RhSi (Pnma, no. 62), point defect Ga_Rh, Δμi ≤ 0 and vacancy E_f ≥ 0 as the only bounds on the rich limits, no limits from other compounds by RPBE on r²SCAN geometries (remark: not checked against measurements) => solution energy of Ga under Rh-rich conditions, relative to bulk Ga 2.27 eV, solution energy of Ga under Si-rich conditions, relative to bulk Ga 0.69 eV
NbN (P-6m2, no. 187), point defect Cd_Nb by r²SCAN (remark: not checked against measurements; a structure wasn't relaxed in its final electronic state) => dissolution energy of Cd with elemental bulk Cd and Nb as reference states 5.28 eV
TiN (Fm-3m, no. 225), point defect La_Ti, Δμi ≤ 0 and vacancy E_f ≥ 0 as the only bounds on the rich limits, no limits from other compounds by RPBE on r²SCAN geometries (remark: not checked against measurements) => solution energy of La under Ti-rich conditions, relative to bulk La 3.42 eV, solution energy of La under N-rich conditions, relative to bulk La 1.66 eV
NiSi2 (Fm-3m, no. 225), point defect Na_Si, Δμi ≤ 0 and vacancy E_f ≥ 0 as the only bounds on the rich limits, no limits from other compounds by optB86b-vdW on r²SCAN geometries (remark: not checked against measurements) => solution energy of Na under Ni-rich conditions, relative to bulk Na 0.54 eV, solution energy of Na under Si-rich conditions, relative to bulk Na 1.03 eV